[r2SCAN] non-crystalline In2O3, O atom (bonded to 4 In; 3.55 Å from the defect) at interstitial H (charge -1; as a hydroxyl; nearest metals In at 2.3 Å, In at 2.7 Å, In at 2.7 Å, In at 2.8 Å and In at 3.1 Å) (remark: not checked against measurements; a learned potential made the glass; it may ionize in a larger cell; metals trap two of the electrons, and in HSE06 such forms are almost never as stable as charge +1; includes a lasting rearrangement of the glass; without the cell's charged background, about 0.2 eV higher per unit of positive charge; with the core hole its sign may differ): initial-state O 1s binding energy relative to the average for oxygen in the defect-free film = 0.11 eV, change in the atom's initial-state O 1s binding energy on introducing the defect = 0.12 eV
[r2SCAN] amorphous ternary oxide containing indium and zinc in a mole ratio of 1 to 2, O atom (bonded to 1 In and 3 Zn; 3.98 Å from the defect) at interstitial H (charge +1; as a hydroxyl; nearest metals Zn at 2.3 Å, Zn at 2.4 Å, Zn at 2.5 Å, In at 2.6 Å and Zn at 2.7 Å) (remark: not checked against measurements; a learned potential made the glass; includes a lasting rearrangement of the glass; without the cell's charged background, about 0.2 eV higher per unit of positive charge; with the core hole its sign may differ): initial-state O 1s binding energy relative to the average for oxygen in the defect-free film = 0.53 eV, change in the atom's initial-state O 1s binding energy on introducing the defect = 0.04 eV
[r2SCAN] amorphous ternary oxide containing gallium and zinc in a mole ratio of 2 to 1, O atom (bonded to 3 Ga; 2.68 Å from the defect) at an O vacancy holding one H (charge -1; as H on metal; the missing O was bonded to 2 Ga and 1 Zn; nearest metals Ga at 1.6 Å, Zn at 1.8 Å, Ga at 3.1 Å, Zn at 3.4 Å and Ga at 3.5 Å) (remark: not checked against measurements; a learned potential made the glass; metals trap two of the electrons; without the cell's charged background, about 0.2 eV higher per unit of positive charge; with the core hole its sign may differ): initial-state O 1s binding energy relative to the average for oxygen in the defect-free film = 0.15 eV, change in the atom's initial-state O 1s binding energy on introducing the defect = 0.15 eV
[r2SCAN] amorphous In-Zn oxide (In:Zn = 5:1), O atom (bonded to 4 In; to 3 In without the defect; 2.83 Å from the defect) at interstitial H (charge -1; as a hydroxyl; nearest metals Zn at 2.5 Å, In at 2.6 Å, In at 2.6 Å, In at 2.7 Å and In at 3.1 Å) (remark: not checked against measurements; a learned potential made the glass; it may ionize in a larger cell; metals trap two of the electrons, and in HSE06 such forms are almost never as stable as charge +1; includes a lasting rearrangement of the glass; without the cell's charged background, about 0.2 eV higher per unit of positive charge; with the core hole its sign may differ): initial-state O 1s binding energy relative to the average for oxygen in the defect-free film = 0.02 eV, change in the atom's initial-state O 1s binding energy on introducing the defect = -0.12 eV
[r2SCAN] amorphous In-Ga oxide (In:Ga = 1:1), O atom (bonded to 3 Ga; 3.95 Å from the defect) at an O vacancy (charge 0; the missing O was bonded to 3 Ga; nearest metals Ga at 1.4 Å, Ga at 1.9 Å, Ga at 2.3 Å, In at 3.4 Å and Ga at 3.7 Å) (remark: not checked against measurements; a learned potential made the glass; with the core hole its sign may differ): initial-state O 1s binding energy relative to the average for oxygen in the defect-free film = 0.20 eV, change in the atom's initial-state O 1s binding energy on introducing the defect = 0.08 eV
[r2SCAN] a-In–Ga–Zn–O with cation ratio In:Ga:Zn = 1:4:1, O atom (bonded to 3 Ga; 3.88 Å from the defect) at an O vacancy holding two H (charge 0; as two H on metals; the missing O was bonded to 1 In, 1 Ga and 1 Zn; nearest metals Ga at 1.7 Å, Zn at 2.1 Å, In at 2.3 Å, Ga at 3.3 Å and Ga at 3.7 Å) (remark: not checked against measurements; a learned potential made the glass; with the core hole its sign may differ): initial-state O 1s binding energy relative to the average for oxygen in the defect-free film = -0.77 eV, change in the atom's initial-state O 1s binding energy on introducing the defect = -0.02 eV
[r2SCAN] a-In–Ga–Zn–O with cation ratio In:Ga:Zn = 1:3:6, O atom (bonded to 1 In, 1 Ga and 1 Zn; 3.46 Å from the defect) at interstitial H (charge -1; as a hydroxyl; nearest metals Zn at 2.3 Å, Zn at 2.3 Å, Zn at 2.6 Å, Zn at 2.7 Å and In at 2.8 Å) (remark: not checked against measurements; a learned potential made the glass; metals trap two of the electrons, and in HSE06 such forms are almost never as stable as charge +1; without the cell's charged background, about 0.2 eV higher per unit of positive charge; with the core hole its sign may differ): initial-state O 1s binding energy relative to the average for oxygen in the defect-free film = -0.39 eV, change in the atom's initial-state O 1s binding energy on introducing the defect = -0.34 eV
[r2SCAN] amorphous In-Ga oxide (In:Ga = 1:5), O atom (bonded to 1 In and 2 Ga; 2.77 Å from the defect) at an O vacancy (charge 0; the missing O was bonded to 3 Ga; nearest metals Ga at 1.4 Å, Ga at 1.6 Å, Ga at 2.8 Å, Ga at 3.2 Å and Ga at 3.4 Å) (remark: not checked against measurements; a learned potential made the glass; with the core hole its sign may differ): initial-state O 1s binding energy relative to the average for oxygen in the defect-free film = -0.22 eV, change in the atom's initial-state O 1s binding energy on introducing the defect = -0.29 eV